Calculated properties

formula	symmetry	theory	remark	ΔE relative to the Pmc21 configuration [meV atom⁻¹]
ordered InAs0.5Sb0.5	#8	PBEsol	-	11.31
Co2 Cu1 Nb1 Ti1	#136	HISS	doubtful: it includes the strain energy of another functional's geometry	5.046